DFT results

## Cr3Re2W6 [C2/m]
DFT-r2SCAN results
average nearest-neighbor distance at the 14-coordinate Re site: 2.840 Å